DFT results

CH$_3$CH(CH$_3$)OH* → CH$_3$CH(CH$_2$)OH* + H* step on the (0001) facet of Ru precovered with 1.3 hfac per nm², 1.59 nm² cell, hfac: hexafluoroacetylacetonate; harmonic transition-state theory on rev-vdW-DF2 (remark: this method missed its lab check on clean surfaces' barriers; any barrier to entering the layer is left out; may be too fast, as any rise to the separated fragments isn't counted); log10 of the reaction probability per collision from the gas (300 °C, if the layer doesn't block it) 0.0